First-principles data

| Crystal | Symmetry | Case | Functional | Remark | Result |
|---|---|---|---|---|---|
| fluorinated rutile SnO2(110), with 9.3 F per nm² | - | reaction Sn* + F* + Si(CH3)3(OCH3)(g) → Sn(OCH3)* + SiF(CH3)3(g) at a top Sn atom (originally bonded to 5 O and 1 F), 1.29 nm² cell | HSE06-D3(BJ)//r2SCAN+rVV10 | not checked against measurements; a state may be metastable; sensitive to the slab's thickness | ligand uptake energy (negative = exothermic) -0.34 eV |
| amorphous InGaZnO4 (cooled at 270 K/ps) | - | In atom (bonded to 5 O and 1 H; to 6 O without the defect; 1.88 Å from the defect) at an O vacancy holding two H (charge 0; as two H on metals; the missing O was bonded to 1 In, 1 Ga and 2 Zn; nearest metals Ga at 1.8 Å, Zn at 2.0 Å, In at 2.2 Å, Zn at 2.3 Å and In at 3.6 Å) | LAK on r2SCAN geometries | such values missed their lab check, which had only other elements; a learned potential made the glass | C_Q(¹¹⁵In) -94 MHz |
| an isolated pair of neutral Zn and Rh atoms | - | lowest electronic state found, spin-unrestricted | scalar-relativistic Hartree-Fock | unlike r2SCAN's | net number of unpaired electrons at 2 Å 3; net number of unpaired electrons at 2.2 Å 3 |
| alpha-Al2O3 | R-3c, No. 167 | Ca-C pair (Ca_Al–C_O), charge +1, C1 symmetry, local vibrational mode: the highest of 2 | HSE06 at r2SCAN's lattice | its lab check passed, but had no case like this | vibrational wavenumber in the harmonic approximation using a cell with 80 sites and a single k point 964 cm-1 |
| Ru adatom on Ru(0001), ε_biax = −1.5% | - | - | r2SCAN+rVV10 | this method missed its lab check on metal adatoms; functionals disagree on its spin | adatom binding energy relative to the free atom (negative = bound) -5.151 eV |
| SiO2 on Si3N4 | - | Si atom (bonded to 3 N at 1.69 to 1.79 Å and 1 Si at 2.53 Å; 1.8 Å from the defect's centre; 6.7 Å into the amorphous Si3N4 from the interface) at an N vacancy (charge -1; 5.8 Å into the amorphous Si3N4 from the interface) in a stack | HSE06 ΔSCF | atoms' shifts narrowly missed their lab check; one small model of the interface; the frozen core made Si's shifts 12% too large in test molecules | ΔEB(Si 2p) referenced to the average line position inside the a-Si3N4 layer without the defect -0.90 eV |
| MoSe2 (4 ML, layer sequence AbA BcB CbC BcB) | - | site letters run upward through the stack, cations lowercase and anions uppercase | HSE06 on r2SCAN+rVV10 geometries | not checked against measurements | calculated bandgap energy 1.5 eV |
| gas-phase reaction WO2H2 → WO2H + H | - | - | ωB97M(2)//PBE0-D3(BJ) | not checked against measurements | bond dissociation energy at 298 K (as an enthalpy) 339.4 kJ/mol |
| Hf0.5Zr0.5O2 (Pca2₁) doped with Ce at 3.12% of the cation sublattice | - | stress-free cell, one SQS of composition Zr16Hf15CeO64, uniform +P to -P reversal, polar ↔ spacer layers | DFT (PBEsol) | the same calculation in r2SCAN+rVV10 missed its lab check; another path to the same state is lower; real films switch at far lower fields | Ec,int from the path's maximum slope, forward direction 16.0 MV/cm; intrinsic coercive field from the maximum slope of the switching path, backward 16.1 MV/cm |
| Si(111), with one H on each top Si atom | - | etch step (*Si)SiCl3 + HCl(g) → *SiH + SiCl4(g) (HCl breaking the last Si-Si back bond; once the site has reacted with 2 HCl), 1.15 nm² cell | transition-state theory on r2SCAN+rVV10 | this method missed its lab check on barriers; a higher saddle may lie on the way; other bonds change too | log10 of the gas-surface reaction rate per open site in s⁻¹ at 1 Torr and 25 °C, gas phase as the initial state -23.0; log10 of the gas-surface reaction rate per open site in s⁻¹ at 1 Torr and 250 °C, gas phase as the initial state -11.8; log10 of the gas-surface reaction rate per open site in s⁻¹ at 1 Torr and 600 °C, gas phase as the initial state -5.7; log10 of the rate coefficient in s⁻¹ for crossing the activation barrier from the adsorbed state, 25 °C -16.7; log10 of the rate coefficient in s⁻¹ for crossing the activation barrier from the adsorbed state, 250 °C -4.6 |
| bare W(110) | - | C atom (in C8H13Pt; bonded to 3 C and Pt) of reacted Pt(MeCp)Me3 (split into C8H13Pt (on W) and CH3 (on W)), coverage 0.88 per nm² | PBEsol ΔSCF on r2SCAN+rVV10 geometries | not checked against measurements; other products may be lower | core-level C 1s binding-energy shift (relative to C bonded to 3 C and Pt in gaseous Pt(MeCp)Me3, after adding the adsorbate-free surface's work function) -1.08 eV |
| monoclinic HfF4 | - | - | rev-vdW-DF2 | has imaginary modes; on a k-mesh that can miss the band edges | calculated bandgap energy 5.4 eV |
| 4H-SiC(0001) covered with H | - | neutral P atom on Si's site, lateral cell area of 0.98 nm² | rev-vdW-DF2//r2SCAN+rVV10 | r2SCAN+rVV10 missed its lab check | segregation energy from the fifth atomic layer to the top atomic layer (negative if favourable) -0.20 eV; third-atomic-layer segregation energy referenced to the fifth atomic layer (negative if exothermic) -0.05 eV; segregation energy from the fifth atomic layer to the top atomic layer, with that site's H gone to the gas as ½ H2 (negative if favourable) -1.20 eV |
| OH-covered Cu2O(100) (5.6 bridging OH per nm²), a model for native Cu oxide | - | reaction O-H* + Ru(EtCp)(NC4H4) → O-Ru(NC4H4)* + EtCpH (Ru(EtCp)(NC4H4) = (ethylcyclopentadienyl)(pyrrolyl)ruthenium), supercell area 1.43 nm², p_gas = 10 Pa | transition-state theory on r2SCAN+rVV10 | this method missed its lab check on sticking probabilities; a lower path may exist; with estimated vibrations | log₁₀ of the Arrhenius prefactor for the surface reaction starting from the adsorbed state, in s⁻¹, at 250 °C 12.7; log10 of the first-order rate constant for reaction of the adsorbed species, in s⁻¹, at 250 °C -6.4 |
| reaction Ru(tmm)(CO)3* → Ru(CO)3* + tmm* on Al-terminated RuAl(100) | - | tmm: trimethylenemethane | RPBE//rev-vdW-DF2 | this method puts whole depositions too far uphill | reaction energy E_rxn, non-interacting separate adsorbates -2.91 eV |
| Al-site Si at the commensurate Al3Sc(111)/TaN(0001) heterointerface, with TaN in the WC structure type and Ta-terminated | - | 1 solute per 0.87 nm², 1:4 surface unit cell match, twist angle 0°, TaN strain -1.6% and -1.6% | RPBE | the same calculation in r2SCAN missed its lab check; an idealized interface, with no sites tried inside the TaN; the conductor would break within itself first | effect of solute on work of separation, per solute atom, Rice-Wang (positive = cohesion-enhancing, negative = embrittling), Al3Sc-side fracture surface carrying the solute -0.21 eV |